Calculated properties

MnInAlTe4 in I-4
functional: r2SCAN+rVV10 and PBEsol+U
maximum longitudinal piezoelectric stress coefficient: 0.11 C m⁻²
maximum longitudinal piezoelectric strain constant: 2.7 pC/N
maximum shear piezoelectric charge constant: 6.8 pC/N
unsigned hydrostatic piezo coefficient d_h: 0.0 pC/N
maximum longitudinal piezoelectric voltage coefficient: 27.8 mV m/N
largest squared thickness coupling factor: 0.2 %

Ca2CdP2 in Cmc21
functional: r2SCAN
maximum longitudinal piezoelectric stress coefficient: 0.66 C m⁻²
maximum longitudinal piezoelectric strain constant: 15.6 pC/N
maximum shear piezoelectric charge constant: 21.3 pC/N
unsigned hydrostatic piezo coefficient d_h: 5.4 pC/N
maximum longitudinal piezoelectric voltage coefficient: 96.1 mV m/N
largest squared thickness coupling factor: 4.3 %

MnIn2HfO6 in R3
functional: r2SCAN+U and HSE06
maximum longitudinal piezoelectric stress coefficient: 0.54 C m⁻²
maximum longitudinal piezoelectric strain constant: 3.8 pC/N
maximum shear piezoelectric charge constant: 7.7 pC/N
unsigned hydrostatic piezo coefficient d_h: 2.0 pC/N
maximum longitudinal piezoelectric voltage coefficient: 28.9 mV m/N
largest squared thickness coupling factor: 0.9 %

CuGa3P2Se2 in P-4m2
functional: r2SCAN
maximum longitudinal piezoelectric stress coefficient: 0.08 C m⁻²
maximum longitudinal piezoelectric strain constant: 0.7 pC/N
maximum shear piezoelectric charge constant: 1.2 pC/N
unsigned hydrostatic piezo coefficient d_h: 0.0 pC/N
maximum longitudinal piezoelectric voltage coefficient: 6.8 mV m/N
largest squared thickness coupling factor: 0.0 %

AgIn5Te8 in P-42m
functional: r2SCAN+rVV10 and r2SCAN
maximum longitudinal piezoelectric stress coefficient: 0.19 C m⁻²
maximum longitudinal piezoelectric strain constant: 4.8 pC/N
maximum shear piezoelectric charge constant: 8.7 pC/N
unsigned hydrostatic piezo coefficient d_h: 0.0 pC/N
maximum longitudinal piezoelectric voltage coefficient: 42.5 mV m/N
largest squared thickness coupling factor: 0.6 %

K2PbO3 in Cmc21
functional: r2SCAN
maximum longitudinal piezoelectric stress coefficient: 0.43 C m⁻²
maximum longitudinal piezoelectric strain constant: 16.5 pC/N
maximum shear piezoelectric charge constant: 29.4 pC/N
unsigned hydrostatic piezo coefficient d_h: 2.0 pC/N
maximum longitudinal piezoelectric voltage coefficient: 199 mV m/N
largest squared thickness coupling factor: 3.6 %

Hg3Te2Cl2 in I213
functional: r2SCAN+rVV10 and r2SCAN
maximum longitudinal piezoelectric stress coefficient: 0.38 C m⁻²
unsigned hydrostatic piezo coefficient d_h: 0.0 pC/N
maximum longitudinal piezoelectric voltage coefficient: 117 mV m/N
maximum effective transverse piezoelectric stress constant of a clamped thin film: 0.43 C m⁻²
(e_31,f²/ε)_max: 1.0 GPa

SrLaMnNbO6 in Pc
functional: r2SCAN+U and HSE06
maximum longitudinal piezoelectric stress coefficient: 0.55 C m⁻²
maximum longitudinal piezoelectric strain constant: 3.0 pC/N
maximum shear piezoelectric charge constant: 6.0 pC/N
unsigned hydrostatic piezo coefficient d_h: 1.8 pC/N
maximum longitudinal piezoelectric voltage coefficient: 10.5 mV m/N
largest squared thickness coupling factor: 0.4 %

ZrTiMoO6 in Pc
functional: r2SCAN+U and HSE06
maximum longitudinal piezoelectric stress coefficient: 1.21 C m⁻²
maximum longitudinal piezoelectric strain constant: 2.7 pC/N
maximum shear piezoelectric charge constant: 5.1 pC/N
unsigned hydrostatic piezo coefficient d_h: 2.9 pC/N
maximum longitudinal piezoelectric voltage coefficient: 6.5 mV m/N
largest squared thickness coupling factor: 0.8 %

NbOF3 in P212121
functional: r2SCAN
maximum longitudinal piezoelectric stress coefficient: 0.51 C m⁻²
maximum longitudinal piezoelectric strain constant: 7.7 pC/N
maximum shear piezoelectric charge constant: 15.2 pC/N
unsigned hydrostatic piezo coefficient d_h: 0.0 pC/N
maximum longitudinal piezoelectric voltage coefficient: 77.4 mV m/N
largest squared thickness coupling factor: 3.5 %

ZnAl10O16 in R3m
functional: r2SCAN
maximum longitudinal piezoelectric stress coefficient: 0.19 C m⁻²
maximum longitudinal piezoelectric strain constant: 0.6 pC/N
maximum shear piezoelectric charge constant: 1.2 pC/N
unsigned hydrostatic piezo coefficient d_h: 0.1 pC/N
maximum longitudinal piezoelectric voltage coefficient: 8.4 mV m/N
largest squared thickness coupling factor: 0.1 %

Rb2TeSe2 in Cmc21
functional: r2SCAN+rVV10 and r2SCAN
maximum longitudinal piezoelectric stress coefficient: 0.71 C m⁻²
maximum longitudinal piezoelectric strain constant: 20.4 pC/N
maximum shear piezoelectric charge constant: 33.0 pC/N
unsigned hydrostatic piezo coefficient d_h: 21.8 pC/N
maximum longitudinal piezoelectric voltage coefficient: 170 mV m/N
largest squared thickness coupling factor: 11.6 %

defect chalcopyrite CdIn2Se4
functional: r2SCAN+rVV10 and r2SCAN
maximum longitudinal piezoelectric stress coefficient: 0.28 C m⁻²
maximum longitudinal piezoelectric strain constant: 5.9 pC/N
maximum shear piezoelectric charge constant: 11.5 pC/N
unsigned hydrostatic piezo coefficient d_h: 0.0 pC/N
maximum longitudinal piezoelectric voltage coefficient: 63.9 mV m/N
largest squared thickness coupling factor: 1.3 %

Na2MnSiO4 in Pc
functional: r2SCAN+U and HSE06
maximum longitudinal piezoelectric stress coefficient: 0.82 C m⁻²
maximum longitudinal piezoelectric strain constant: 13.1 pC/N
maximum shear piezoelectric charge constant: 19.2 pC/N
unsigned hydrostatic piezo coefficient d_h: 1.3 pC/N
maximum longitudinal piezoelectric voltage coefficient: 188 mV m/N
largest squared thickness coupling factor: 9.7 %

Zn2P2S7 in C2
functional: r2SCAN
maximum longitudinal piezoelectric stress coefficient: 0.08 C m⁻²
maximum longitudinal piezoelectric strain constant: 2.0 pC/N
maximum shear piezoelectric charge constant: 7.1 pC/N
unsigned hydrostatic piezo coefficient d_h: 2.5 pC/N
maximum longitudinal piezoelectric voltage coefficient: 29.3 mV m/N
largest squared thickness coupling factor: 0.2 %

Hg3Se2Cl2 in I213
functional: r2SCAN+rVV10 and r2SCAN
maximum longitudinal piezoelectric stress coefficient: 0.25 C m⁻²
maximum longitudinal piezoelectric strain constant: 11.9 pC/N
maximum shear piezoelectric charge constant: 20.6 pC/N
unsigned hydrostatic piezo coefficient d_h: 0.0 pC/N
maximum longitudinal piezoelectric voltage coefficient: 91.8 mV m/N
largest squared thickness coupling factor: 1.2 %